YTeBr (space group No. 59); rVV10; mean electron effective mass 1.01 m_e
Ga2Al3N3As2 (space group Imm2); TM; density of states within about 0.2 eV of the Fermi level 0.088 states/eV per atom
RhRuLa2Ge2 (space group No. 115); revTPSS; theoretical band gap 0.00 eV
GaIn3PSb3 (space group No. 160); HSE06; formation energy -0.21 eV/atom
Zn2Cd3SeS3Te (space group No. 8); Stillinger-Weber (force field); bulk modulus 67 GPa
AgCuTi (space group No. 107); HSE06; lowest optical phonon at the zone centre (negative if imaginary) 167.2 cm⁻¹
GaIr2TiLa (space group No. 119); HISS (remark: without LO-TO splitting); highest zone-center phonon frequency 276 cm-1
NaIF (space group No. 139); HSE06 (remark: without LO-TO splitting); highest zone-center phonon frequency 328 cm-1
FeGeN2 (space group No. 194); PBEsol; volume 10.0 Å³/atom
K2TlVSe4 (space group I-42m), at 0.5 GPa; PBEsol; volume 28.5 Å³/atom
AlB2-type tantalum diboride, -2% [11-20] uniaxial strain; PET-MAD-S 1.6 (machine-learned potential); energy relative to the unstrained cell 5.165 meV/atom; uniaxial stress, positive in tension -9.046 GPa
niobium metal (Nb) (space group No. 227); r2SCAN (remark: without LO-TO splitting); highest zone-center phonon frequency 343 cm-1
AlBAsSb (space group No. 25), (001) in-plane biaxial strain of -0.5%; PBEsol (remark: without LO-TO splitting); highest zone-center phonon frequency 559 cm-1
ZnSrSi (space group No. 194); SCAN; formation energy -0.49 eV/atom
TiNbGe2 (space group No. 10); GAM; density of states within about 0.2 eV of the Fermi level 0.591 states/eV per atom; mean Fermi velocity 4.195 10⁵ m/s; Drude plasma energy (mean over directions) 5.199 eV; resistivity times mean free path, ρλ (mean over directions) 10.53 10⁻¹⁶ Ω m²
NiPt (space group No. 166); MACE-MPA-0 (machine-learned potential) (remark: without LO-TO splitting); highest zone-center phonon frequency 241 cm-1